Formula, Space group, System, Functional, Remark, Result, experiment
ordered TaW0.8Mo0.2 (110), #123, 9.1 Å thick film, HSE06, doubtful, density of states within about 0.2 eV of the Fermi level 0.552 states/eV per atom, -
Sr4In2Ga, R-3m, "(10-11) surface, 9.5 Å film", r2SCAN+D4, -, density of states within about 0.2 eV of the Fermi level 1.243 states/eV per atom, -
BaPtNiAl5 (100), #44, 6.2 Å thick film, WC, -, density of states within about 0.2 eV of the Fermi level 0.598 states/eV per atom, -
CaPt2Ga2, I4/mmm, -, HSE06, -, density of states within about 0.2 eV of the Fermi level 0.358 states/eV per atom, -
Mg5LaY2 (100), #139, 13.2 Å thick film, r2SCAN, -, density of states within about 0.2 eV of the Fermi level 0.983 states/eV per atom, -
BaPtGa (001), #198, 3.4 Å thick film, PBEsol, doubtful, density of states within about 0.2 eV of the Fermi level 0.694 states/eV per atom, -
Nb2B3, #63, -, r2SCAN+SOC, -, density of states within about 0.2 eV of the Fermi level 0.269 states/eV per atom, -
Mn2Pd3, #139, -, BLYP, not the ground state, density of states within about 0.2 eV of the Fermi level 0.459 states/eV per atom; spin polarisation near the Fermi level -40.25 %; largest spin moment on one atom 3.881 μB, "Mn0.80Pd1.20 (alloy, CuAuI type, P4/mmm): ordered moment = 4.2 μB (for Mn, 298 K, neutron diffraction)"
Hf2FeIn (110), #123, 10.7 Å thick film, HSE06, -, density of states within about 0.2 eV of the Fermi level 0.496 states/eV per atom, -
RhCo4Pt3, #12, -, r2SCAN, -, density of states within about 0.2 eV of the Fermi level 0.713 states/eV per atom; spin polarisation near the Fermi level -47.67 %; largest spin moment on one atom 2.144 μB, -
LaPd2Sn2, C2/m, -, HSE06, -, density of states within about 0.2 eV of the Fermi level 0.419 states/eV per atom, -
HfWO4, P4/nmm, "(100) surface, 7.1 Å film", r2SCAN, "doubtful: the cells may differ in a second way, such as a distortion that only some of them made, so their differences needn't come from the stated change", density of states within about 0.2 eV of the Fermi level 0.231 states/eV per atom, -